First-principles data

Ag2 Co5 Ni3 in P3m1, No. 156, substitutional Cd on the Ag site (next to 6 Ag, 3 Co and 3 Ni), 12.5% Cd by r2SCAN meta-GGA → near-Fermi-level density of states (DOS, window half-width ≈ 0.4 eV) 0.769 states/eV per atom, spin polarization near the Fermi level -62.92 %, total spin magnetic moment of the cell 43.12 μB, max. atomic spin moment m_s 1.894 μB
NbS in P-3m1, In substituting for Nb, 1 in 18 by DFT (PBEsol) → near-Fermi-level density of states (DOS, window half-width ≈ 0.4 eV) 0.582 states/eV per atom